La2ThS4 (I-42d) was studied in DFT-r2SCAN, where its volumetric mass density equals 6.49 g/cm3, its signed distance to the hull of all other phases (positive above) equals 94 meV atom⁻¹, its atomisation energy per atom equals 5.97 eV atom⁻¹ and its DOS at EF equals 0.91 per eV per atom.
Within DFT-r2SCAN, PKU-5 (Al4B6O15) is found to have a high-frequency dielectric constant ε∞ of 2.58, a lowest zone-center optical phonon frequency of 172 cm^-1 and a wavenumber of the highest vibrational mode at the Brillouin zone center with TO–LO splitting of 1499 cm^-1.
Rh2ZnAl (Fm-3m) was studied in DFT-r2SCAN, where its ρ(300 K) equals 3 μΩ·cm.
Within r²SCAN+rVV10, KBrCl2 (Pa-3) is found to have a calculated Eg^dir of 2.88 eV.
Na3YF6 (P21) was studied in DFT-r2SCAN, where its atomic volume equals 13 Å3/atom.
NaRhP (P4/nmm) was studied in DFT-r2SCAN, where its net magnetic moment μ equals 0.0 μ_B/atom.
Ca2Mg2WSb2O12 (C2/m) was studied in DFT-HSE06, where its calculated Eg^dir equals 4.44 eV.
Within linear response in r²SCAN, CaIrSb (F-43m) is found to have a λe-ph of 1.14.
Within DFT-HSE06, Ca2SbI (R-3m) is found to have a calculated Eg^dir of 2.17 eV.
MnBr2 (P-3m1) was studied in r²SCAN+U+rVV10, where its maximum on-site magnetic moment equals 4.57 Bohr magnetons, its net magnetization equals 0.00 T and its FM stabilisation energy against the most favourable competing order equals -1 meV per magnetic atom. In the lab, MnBr2 (P-3m1) shows an ordered moment of 5 μB (CdI2 type, for Mn).
Within r²SCAN+rVV10, Sn2(BF4)IF2 (P1) is found to have an atomic volume of 19 Å3/atom.
Within anisotropic Eliashberg theory in r²SCAN, Zr3TcOs2 (Immm) is found to have an anisotropic Migdal–Eliashberg critical temperature Tc calculated with r²SCAN of 0.0 K.
LiPd2H2 (I4/mmm) was studied in DFT-r2SCAN, where its heat of formation equals -0.3 eV atom⁻¹.
Within DFT-HSE06, CsSbO2 (C2/c) is found to have a calculated band gap of 3.4 eV.
Within DFT-PBEsol, Mo2AlB (P63/mmc) is found to have a volumetric mass density of 7.12 g/cm3 and a DOS at EF of 0.63 per eV per atom.
RbAsO2 (Pbcm) was studied in DFT-HSE06, where its calculated band gap equals 5.2 eV.
In2ZrBr3Cl3 (R3) was studied in DFT-HSE06, where its calculated Eg^dir equals 3.31 eV.
Within HSE06+D3, ordered Sr0.5Ca0.5S2 (I422) is found to have a net magnetic moment μ of 0.0 μ_B/atom.
Within r²SCAN+rVV10, CsAgH2 (I4/mcm) is found to have a heat of formation of -0.1 eV atom⁻¹.
KMgAs (P4/nmm) was studied in DFT-r2SCAN, where its high-frequency dielectric constant ε∞ equals 5.87, its min. optical phonon freq. equals 102 cm^-1, its wavenumber of the highest vibrational mode at the Brillouin zone center with TO–LO splitting equals 306 cm^-1 and its ν(K) for oscillation in unison with its own images equals 110 cm^-1.
MgTiF6 (Fm-3m) was studied in DFT-r2SCAN, where its high-frequency dielectric constant ε∞ equals 2.14, its lowest zone-center optical phonon frequency equals -33 cm^-1 and its wavenumber of the highest vibrational mode at the Brillouin zone center with TO–LO splitting equals 738 cm^-1.
Within DFT-r2SCAN, KAg2P4 (I4/mmm) is found to have a volumetric mass density of 4.03 g/cm3, a signed distance to the hull of all other phases (positive above) of 92 meV atom⁻¹, an atomisation energy per atom of 3.05 eV atom⁻¹ and a DOS at EF of 0.22 per eV per atom.
Cs2SnCl4 (Aea2) was studied in r²SCAN+rVV10, where its volumetric mass density equals 3.37 g/cm3, its signed distance to the hull of all other phases (positive above) equals 20 meV atom⁻¹ and its atomisation energy per atom equals 3.35 eV atom⁻¹.
Within DFT-r2SCAN, BaSn2Te2S (Pm) is found to have a net magnetic moment μ of 0.0 μ_B/atom.
Within DFT-r2SCAN, LaCH (C2/m) is found to have a heat of formation of -0.5 eV atom⁻¹.
Within r²SCAN+rVV10, SrHfN2 (P63/mmc) is found to have a heat of formation of -1.7 eV atom⁻¹.
Within r²SCAN+rVV10, SnClF (P21/m) is found to have a frequency of the highest optical mode at q = 0 neglecting LO–TO splitting of 333 cm^-1, a phonon frequency ω of the strongest Raman-active mode with 120 < ω < 400 cm⁻¹ of 259 cm^-1, an absolute Raman efficiency of the dominant line in the 120–400 cm⁻¹ window of 847.6 10⁻⁹ per cm and steradian, a total Raman efficiency S_tot in the 120–400 cm⁻¹ window without LO lines of 1311.2 10⁻⁹ per cm and steradian and an area of the most intense Raman band in the 120–400 cm⁻¹ range as a percentage of the full-spectrum area of 61 %.
NaPtSb (P63mc) was studied in r²SCAN+rVV10, where its net magnetic moment μ equals 0.0 μ_B/atom.
Within r²SCAN, of the electrons alone, at long wavelengths, Na2HfF6 (P21/c) is found to have an index of refraction (n) of 1.431 and a double refraction of 0.013.
Within DFT-r2SCAN, As2Te3 (P-3m1) is found to have an electron effective mass in the lightest direction of 0.09 m₀, an electron effective mass in the heaviest direction of 0.16 m₀, a DOS effective mass of electrons mde of 0.53 m₀, a vertical energy gap from the conduction band edge to the next band up of 0.57 eV, a smallest vertical gap to the next band up among states near the conduction band edge of 0.39 eV and a smallest principal effective mass of holes of 0.19 m₀. In the lab, As2Te3 (C2/m) shows an electron mass of 0.36 m_e (300 K). In the lab, As2Te3 (monoclinic, P21/c) shows a hole mass of 0.5 m_e (density-of-states).
Within DFT-r2SCAN, LiNiZnGe (F-43m) is found to have a minimum over directions of the r2SCAN phonon-limited resistivity ρ at 300 K of 9.98 μΩ·cm, a ratio of the largest to the smallest principal resistivity calculated with r2SCAN of 1, a Ziman resistivity ρe-ph at T = 77 K (r²SCAN) of 1.70 μΩ·cm, a temperature coefficient of resistivity (TCR) due to electron-phonon scattering at 300 K, calculated with r2SCAN of 0.36 % per K, a r2SCAN Drude scattering time τ at 300 K of 10.8 fs and a ħω_p (r²SCAN) of 6.72 eV.
LuCuSi (P63/mmc) was studied in DFT-PBEsol, where its volumetric mass density equals 8.74 g/cm3 and its DOS at EF equals 0.37 per eV per atom.